the aqueous cleavage of the Zr-O bond of Zr(OH)F2-OZr(OH)3 (a cluster model of ZrO2) by HF with H3O⁺, 3 further explicit waters, etchant at 1 mol/L, its parts already together, a path on which the metal first binds the new group by ωB97M-V/C-PCM//B3LYP-D4 (remark: this method missed its lab check; the metal has fewer neighbors than in many solids, so may react far more easily than its film; the metal may hold too few waters; ωB97M-V's barriers on metals are below measured ones; forms with a further bridge, which can be much lower, were left out) => activation free energy at 25 °C (largest rise from the reactants or any earlier minimum) 48.2 kJ/mol, log10 of the reaction rate per bond in 1/s from the Eyring equation at 25 °C with the preassociated etchant complex at 1 M 4.4
Si–O bond cleavage in Si(OSiH<sub>3</sub>)F<sub>2</sub>-OSiH<sub>3</sub> (a cluster model of SiO<sub>2</sub>) by H<sub>3</sub>PO<sub>4</sub> in aqueous solution, microsolvated by 6 extra waters, 1 mol/L etchant, associative route, not the most favorable path found by ωB97M-V/SMD//B3LYP-D4 (remark: this method missed its lab check) => activation free energy at 25 °C (largest rise from the reactants or any earlier minimum) 68.8 kJ/mol
the aqueous cleavage of the Si-N bond of Si(NH2)2F-N(SiH3)2 (a cluster model of silicon nitride) by water (helped by NH3), 3 further explicit waters, etchant at 1 mol/L, an alternative to the lowest path found, associative path by ωB97M-V/SMD//B3LYP-D4 (remark: this method missed its lab check; ωB97M-V's Si-N barriers are far below those from measured etch rates) => activation free energy at 25 °C (largest rise from the reactants or any earlier minimum) 76.7 kJ/mol
Si(CH<sub>2</sub>CH<sub>2</sub>CF<sub>3</sub>)(OH)<sub>2</sub>-OSiH<sub>3</sub> cluster (modelling a low-k film or a silane monolayer) undergoing Si-O bond cleavage by HF<sub>2</sub>⁻ in water, 3 additional explicit water molecules, 1 M etchant, associative mechanism by LC-ωPBE-D3(BJ)/SMD//B3LYP-D4 (remark: this method missed its lab check) => activation free energy at 25 °C (largest rise from the reactants or any earlier minimum) 61.4 kJ/mol, per-bond log10 TST rate (rate in s⁻¹) for 1 M etchant at T = 25 °C 2.0
NH<sub>3</sub>-assisted hydrolysis of the Si–Si bond in the silicon cluster model Si(SiH<sub>3</sub>)<sub>2</sub>F-SiH<sub>3</sub> in aqueous solution, microsolvated by 3 extra waters, 1 mol/L etchant, associative route, not the most favorable path found by ωB97M-V/SMD//B3LYP-D4 (remark: this method missed its lab check) => activation free energy at 25 °C (largest rise from the reactants or any earlier minimum) 56.5 kJ/mol
wet chemical oxidation of the Si-Si bond of Si(SiH<sub>3</sub>)F<sub>2</sub>-SiH<sub>3</sub> (Si cluster model) with aqueous H<sub>2</sub>O<sub>2</sub>, etchant 1 mol/L, concerted oxidation, no added explicit water molecules by ωB97M-V/C-PCM//B3LYP-D4 (remark: this method missed its lab check; a closed shell was kept, though an open one is lower; probably too high, as this functional overestimates saddles with a long O-O bond) => activation free energy at 25 °C (largest rise from the reactants or any earlier minimum) 138.4 kJ/mol, per-bond log10 TST rate (rate in s⁻¹) for 1 M etchant at T = 25 °C -11.4
aqueous cleavage of the Si-B bond of Si(OH)3-BH3⁻ (a cluster model of boron-doped silicon) by F⁻, with 3 extra water molecules treated explicitly, 1 mol L⁻¹ etchant, via a dissociative pathway by r2SCAN-D4/SMD//B3LYP-D4 (remark: this method missed its lab check; continuum solvation is poor at so high a charge) => activation free energy at 25 °C (largest rise from the reactants or any earlier minimum) 126.4 kJ/mol, per-bond log10 TST rate (rate in s⁻¹) for 1 M etchant at T = 25 °C -9.4
the aqueous cleavage of the Ga-O bond of Ga(OH)2(H2O)-OSi(OH)3 (a cluster model of a silicate of Ga) by HF with H3O⁺, 3 further explicit waters, etchant at 1 mol/L, its parts already together, a path on which the metal first binds the new group by ωB97M-V/C-PCM//B3LYP-D4 (remark: this method missed its lab check; the metal has fewer neighbors than in many solids, so may react far more easily than its film; the metal may hold too few waters; ωB97M-V's barriers on metals are below measured ones; forms with a further bridge, which can be much lower, were left out) => activation free energy at 25 °C (largest rise from the reactants or any earlier minimum) 61.8 kJ/mol, log10 of the reaction rate per bond in 1/s from the Eyring equation at 25 °C with the preassociated etchant complex at 1 M 2.0